{"compound": "Ta", "space_group": "Im-3m", "system": "point defect V_Ta[0]", "method": "r2SCAN+rVV10 on rescaled r2SCAN geometries", "remark": "not checked against measurements", "formation energy [eV]": 3.19, "lab value": "Ta (bcc, Im-3m): vacancy formation energy = 2.95 eV"}
{"compound": "TiSi2", "space_group": "Cmcm", "system": "point defect V_Si[0], the lowest of the inequivalent Si sites, removed Si referred to the pure element", "method": "PBEsol on rescaled r2SCAN geometries", "remark": "not checked against measurements", "formation energy [eV]": 1.13}
{"compound": "WC", "space_group": "P-6m2", "system": "neutral C vacancy, removed C referred to the pure element", "method": "RPBE on rescaled r2SCAN geometries", "remark": "not checked against measurements", "formation energy [eV]": 2.36}
{"compound": "ZrC", "space_group": "Fm-3m", "system": "point defect V_C[0], removed C referred to the pure element", "method": "PBEsol on rescaled r2SCAN geometries", "remark": "not checked against measurements", "formation energy [eV]": 0.97}
{"compound": "ZrB2", "space_group": "P6/mmm", "system": "point defect V_Zr[0], removed Zr referred to the pure element", "method": "r²SCAN", "remark": "not checked against measurements", "formation energy [eV]": 5.21}